Within r²SCAN+rVV10, rutile-type iridium oxide (100) deposited on rhombohedral barium titanate (11-20) (remark: this method failed a lab check: work of separation) is found to have an interface separation energy of 1.96 J m⁻².

hexagonal titanium(10-10) deposited on orthorhombic InSbS₃(001) was studied in r²SCAN+rVV10 (remark: this method failed a lab check: work of separation), where its interface separation energy equals 3.24 J m⁻².